cobalt antimony sulfide (CoSbS) [Pbca, No. 61] by DFT-r2SCAN => zz component of the Co electric-field-gradient tensor in its principal axis system -2.83 ×10²¹ V/m², EFG asymmetry parameter η at the Co site 0.63, Co NQCC (absolute value) 28.8 MHz, highest-frequency Co NQR line 5.91 MHz, zz component of the Sb electric-field-gradient tensor in its principal axis system 36.0 ×10²¹ V/m², EFG asymmetry parameter η at the Sb site 0.13
InRuY [P6̄2m, No. 189] by DFT-r2SCAN => average Bader charge of Y 1.61 e, average Bader charge of Ru -1.52 e, average Bader charge of In -0.10 e
GaOSr₃ [Pm3̄m, No. 221] by r²SCAN+rVV10 => zz component of the Sr electric-field-gradient tensor in its principal axis system -9.26 ×10²¹ V/m², EFG asymmetry parameter η at the Sr site 0.00, Sr NQCC (absolute value) 68.3 MHz, highest-frequency Sr NQR line 11.4 MHz, zz component of the Ga electric-field-gradient tensor in its principal axis system 3.49 ×10²¹ V/m², EFG asymmetry parameter η at the Ga site 0.00
AlAs₂Ni₇Te₂ [I4/mmm, No. 139] by DFT-r2SCAN => Ni 3d orbital occupancy per atom 8.9, nickel 3d band centre (filled states only, Fermi level at zero) -2.10 eV, Al 3p orbital occupancy per atom 2.5, aluminum 3p band centre (filled states only, Fermi level at zero) -4.01 eV, As 4s orbital occupancy per atom 1.7, arsenic 4s band centre (filled states only, Fermi level at zero) -11.52 eV